SOGGA11 predicts that CsNa2SbSe2S2 in Fmm2, No. 42 (remark: doubtful: it includes the strain energy of another functional's geometry) has a CsNa2SbSe4–CsNa2SbS4 mixing energy (I-42m endmembers as reference) of 13.97 meV/atom.